Simulation summary

With rev-vdW-DF2, we obtain for subsurface H interstitial in Pd(111) (weakest-bound of 9 H_ads per cell (15.1 nm⁻²) taken to its lowest-energy site with depth between 2.15 and 4.3 Å, the rest remaining H_ads) (remark: this method missed its lab check on pure metals) an energy relative to H on the surface of 0.39 eV. Calculations on subsurface H interstitial in Pt(111) (weakest-bound of 5 H_ads per cell (10.6 nm⁻²) taken to its lowest-energy site with depth between 2.15 and 4.3 Å, the rest remaining H_ads) with rev-vdW-DF2 (remark: this method missed its lab check on pure metals) yield an energy relative to H on the surface of 0.91 eV.